| compound | case | method | remark | defect-to-electrode electron transfer (Bader charge analysis) | minimum Hf–Hf separation across the vacancy [angstrom] |
|---|---|---|---|---|---|
| O vacancy in monoclinic HfO2(010) stack with TiN(001) electrodes and 7.5 extra O per nm² | 4.5 Å from the electrode's outer plane at interface 2, in the monoclinic HfO2, at a site bonded to 4 Hf, 9.4×10¹³ per cm² | DFT-HSE06 | one site in one model | 0.77 | 3.64 |